When the band of the Si-H stretch of SiH bonded to three Si (one mode per cell) at the reacting site before the step BH3(g) + H* → BH2* + H2(g) (at a surface Ge atom next to Si) on Si(001)-(2×1) surface covered with adsorbed hydrogen (slab model with a cell area of 2.4 nm²) is calculated with DFT (PBEsol) (remark: not checked against measurements), the absolute IR intensity A per cell (E-field perpendicular to the surface) is 14 km/mol.

When the band of the C-H stretch of CH3 bonded to N (the lower in wavenumber of 2 such; 2 modes per cell) at the reacting site after the step O-H* + SiMe2(NMe2)2 → O-SiMe(NMe2)2* + CH4 on a-SiO2 with 4.1 surface OH sites per nm² (slab model with a cell area of 1.5 nm²) is calculated with rev-vdW-DF2 (remark: not checked against measurements; one small patch, and a learned potential made the glass; the product may have lower forms), the absolute IR intensity A per cell (E-field perpendicular to the surface) is 8.3 km/mol.